DFT results

[r2SCAN+U] Rb2NaPuCl6 (rubidium sodium plutonium chloride) (P21/c): magnetization = 0.19 T
[r2SCAN+rVV10] C4H6CuN8 (P21/c): magnetization = 0.057 T
[DFT (r2SCAN)] Ce2Fe17N3 (R-3m): magnetization = 1.80 T, spin polarisation P(E_F) = -20 %
[DFT (r2SCAN)] USnO (uranium tin oxide) (P4/nmm): magnetization = 0.51 T, spin polarisation P(E_F) = 75 %
[DFT (r2SCAN)] Mn2Fe4Al2C (manganese iron aluminum carbide) (P4/mmm): magnetization = 1.70 T, spin polarisation P(E_F) = -37 %
[DFT (r2SCAN)] intermetallic Mn3FeRh12 (P4/mmm): magnetization = 0.033 T, spin polarisation P(E_F) = -7 %
[DFT (r2SCAN)] intermetallic Sc12Ni6Pd (Im-3): magnetization = 0.12 T, spin polarisation P(E_F) = -29 %
[DFT (r2SCAN)] HgCoS4C4N4 (I-4): magnetization = 0.12 T
[r2SCAN+rVV10] BaAgPuSe3 (barium silver plutonium selenide) (Cmcm): magnetization = 0.35 T
[DFT (r2SCAN)] CoNi2Cu (R3m): magnetization = 0.85 T, spin polarisation P(E_F) = -68 %
[DFT (r2SCAN)] PtAg3Cl2F6 (C2/m): magnetization = 0.031 T, spin polarisation P(E_F) = -47 %
[DFT (r2SCAN)] intermetallic MnCu3 (Pmmn): magnetization = 0.97 T, spin polarisation P(E_F) = -13 %
[DFT (r2SCAN)] Na3CrNp3S8 (sodium chromium neptunium sulfide) (R-3m): magnetization = 0.46 T, spin polarisation P(E_F) = 100 %
[r2SCAN+U] FeLi4Si2O7 (Cc): magnetization = 0.33 T
[DFT (r2SCAN)] K3Li2RuF9 (P-3m1): magnetization = 0.12 T
[DFT (r2SCAN)] intermetallic Ca2LaAg (P4mm): magnetization = 0.061 T, spin polarisation P(E_F) = -5 %